substitutional Ru at the Si site 1.9 Å below the Co/Si-terminated CoSi2(110) surface / RPBE on rescaled rev-vdW-DF2 geometries (remark: the same calculation in rev-vdW-DF2 missed its lab check on pure metals) / energy to replace one silicon atom with ruthenium using the elemental solids as reservoirs: 0.87 eV / segregation energy ΔE_seg referenced to a like site 3.8 Å beneath the surface (negative values favour this site): 0.12 eV
gas-phase ion-pair formation e⁻ + MoO2(OMe)2 → MoO(OMe)2⁺ + O⁻ + e⁻ / B2GP-PLYP-D3(BJ)//ωB97X-D3(BJ) (remark: not checked against measurements) / thermodynamic threshold (T = 0 K): 12.44 eV